With PBEsol on HSE06 geometries, we obtain for an Au interstitial in wurtzite GaN in P63mc, hexagonal (charge 0, spin 1/2, about C1 symmetry, nucleus: Au with 2 N at 1.99 to 2.04 Å and 5 Ga at 2.29 to 2.69 Å, part of the defect, 2.29 Å from the atom with the most spin) (remark: transition-metal guests' couplings missed their lab check) a ¹⁹⁷Au isotropic hyperfine coupling constant of 19.0 MHz and a ¹⁹⁷Au anisotropic hyperfine coupling b (A∥ = a + 2b) of 0.70 MHz.